DFT results

| Crystal | Space group | Method | Result |
|---|---|---|---|
| NbTaO₄ | P2/c | DFT (r2SCAN) | ε_2^inter(0.5 eV) 6.6; ε_2^inter(0.75 eV) 9.4; ε_2^inter(1 eV) 9.3; ε_2^inter(1.25 eV) 12; ε_2^inter(1.5 eV) 13; ε_2^inter(2 eV) 7.4 |
| Zn₂PtZr | Cmcm | DFT (r2SCAN) | ε_2^inter(3 eV) 13; ε_2^inter(5 eV) 8.5 |
| Au5GaBi | P4/mmm | DFT (r2SCAN) | ε_2^inter(3 eV) 9.2; ε_2^inter(5 eV) 5.2 |
| Hf4PtAg | P4/mmm | DFT (r2SCAN) | ε_2^inter(0.5 eV) 51; ε_2^inter(0.75 eV) 43; ε_2^inter(1 eV) 31; ε_2^inter(1.25 eV) 28; ε_2^inter(1.5 eV) 29; ε_2^inter(2 eV) 21 |